We ran DFT (r2SCAN) on HoS2 (space group P-1) and found that its elastic shear modulus is 28 GPa and its modulus of elasticity is 70 GPa.

When BNiRe (space group Pnma) is calculated with r2SCAN, with independent particles, the film k at 193 nm is 2.13, the film refractive index at 193 nm is 1.82 and the thickness giving an optical density (OD) of 3 at a wavelength of 193 nm is 50 nm.

When Cd4K10S17Si4 (space group R3c) is calculated with hybrid DFT (HSE06), the calculated direct band gap is 3.67 eV.

We ran r2SCAN+rVV10 on the (112) surface plane of CN2Zn (space group P42/mmc) and found that its surface energy per unit area is 0.73 J/m².

We ran r2SCAN+rVV10 on Hg8Mo3O13 (space group P2/c) and found that its V/N is 16.6 Å³ per atom.

When Ba2Re2O9 (space group Pnma) is calculated with DFT (r2SCAN), the Debye-averaged speed of sound is 1.76 km/s, the maximum sound velocity over all directions is 3.45 km/s, the lowest elastic wave velocity along any direction is 1.34 km/s, the Z_ac (polycrystalline) is 17.7 MRayl and the Cahill–Watson–Pohl κ_L,min at T = 300 K is 0.51 W/(m·K).

We ran DFT (r2SCAN) on B11BeSc2Y2Zr2 (space group P-6m2) and found that its net spin moment is 0.00 Bohr magnetons per atom.

When Pd7Ga2O10 (space group C2/m) is calculated with DFT (r2SCAN), the enthalpy of formation is -0.94 eV atom⁻¹.

We ran DFT (r2SCAN) on skutterudite EuFe4P12 and found that its bulk elastic modulus is 157 GPa.

When YCBr (space group C2/m) (spin-orbit: if heavy) is calculated with isotropic Eliashberg theory in r2SCAN, the superconducting critical temperature T_c from the isotropic Eliashberg equations is 6.1 K. Measurements on it find a superconducting temperature of 5 K.

We ran DFT-PBEsol on B6SZr4 (space group P63/mmc) and found that its crystal density is 6.18 g/cm³, its energy above the lowest-energy combination of other phases is 15 meV per atom and its electronic density of states at the Fermi level N(E_F) is 0.12 per eV per atom.

When Ba2Cu2O5 (space group Pna21) is calculated with perturbation theory (r2SCAN+U), the optical dielectric constant (AMSET input) is 5.1.

When PbSn3Te4 (space group Pm-3m) is calculated with r2SCAN+rVV10 (remark: without spin-orbit coupling), the calculated bandgap energy is 0.08 eV.

When GeMg2N4Sn (space group Pmn21) is calculated with DFT (r2SCAN), the lattice thermal conductivity along the a axis at 300 K from the Boltzmann transport equation with r2SCAN is 58.93 W/(m·K), the lattice contribution to the thermal conductivity along b at 300 K (Boltzmann transport, r2SCAN meta-GGA) is 42.28 W/(m·K), the κ_L,c(300 K) from DFT (r2SCAN) + phonon BTE is 55.00 W/(m·K), the Λ_50 at 300 K (phonon BTE, r2SCAN) is 390.7 nm, the Tr(κ_L)/3 of the isotopically pure material at 300 K (BTE, r2SCAN functional) is 57.50 W/(m·K) and the proportion of heat-carrying phonon scattering due to four-phonon interactions in an r2SCAN BTE calculation at 300 K is 2.1 %.

We ran DFT (r2SCAN) on Bi2S5SnSr (space group P3m1) and found that its net spin moment is 0.00 Bohr magnetons per atom.

We ran DFT (r2SCAN) on BCLi (space group P63/mmc) and found that its crystal density is 2.17 g/cm³, its energy above the lowest-energy combination of other phases is -87 meV per atom and its cohesive energy of the solid is 5.58 eV atom⁻¹.

When LiCaTiTaO6 (space group P42/n) is calculated with DFT (r2SCAN), the calculated bandgap energy is 2.95 eV.

When the (01-18) surface of TiTaRe2 (space group R-3m) is calculated with DFT (r2SCAN), the work function φ is 4.73 eV.

When Ba2BiCdO6 (space group Fm-3m) is calculated with r2SCAN+rVV10, the V/N is 15.2 Å³ per atom.

We ran r2SCAN+U on MgMo3O8Sr (space group P63mc) and found that its bulk elastic modulus is 97 GPa.

We ran r2SCAN+rVV10 on KGaS2 (space group C2/c) and found that its net spin moment is 0.00 Bohr magnetons per atom.

We ran rev-vdW-DF2 on Te3Ti2 (space group P63/mmc) and found that its crystal density is 6.40 g/cm³, its energy above the lowest-energy combination of other phases is 64 meV per atom and its electronic density of states at the Fermi level N(E_F) is 0.53 per eV per atom.

We ran DFT (r2SCAN) on B48Nd7Th (space group Pm-3m) and found that its V/N is 10.0 Å³ per atom.

We ran DFT (r2SCAN) on Br5ILu2 (space group F222) and found that its elastic shear modulus is 3 GPa and its modulus of elasticity is 8 GPa.

We ran r2SCAN with the coupling to phonons on C3Ti4 (space group Cmmm) (spin-orbit: if heavy) and found that its electronic heat capacity coefficient calculated with r2SCAN, after any correction for spin-orbit interaction is 8.67 mJ/(mol K²).

We ran r2SCAN+rVV10 on Cl2Cs4S (space group Cmmm) and found that its crystal density is 3.13 g/cm³, its energy above the lowest-energy combination of other phases is 104 meV per atom and its cohesive energy of the solid is 3.04 eV atom⁻¹.

We ran r2SCAN+U on AgCuF4 (space group P-1) and found that its bulk elastic modulus is 58 GPa.

When ScC (space group Pmmn) is calculated with DFT (r2SCAN), the net spin moment is 0.04 Bohr magnetons per atom.

We ran vdW-DF3-opt2 on As2In2K (space group R-3m) and found that its enthalpy of formation is -0.31 eV atom⁻¹.

We ran DFT (r2SCAN) on InLiMg4Si (space group P4/mmm) and found that its enthalpy of formation is -0.17 eV atom⁻¹.

When Cu5Rb3Se5 (space group P4/nmm) is calculated with r2SCAN+rVV10, from the optical spectrum, the free-carrier plasma energy is 2.21 eV.

We ran r2SCAN+rVV10 on the (011) surface plane of GaPt4Zn3 (space group Pmmm) and found that its surface energy per unit area is 1.58 J/m².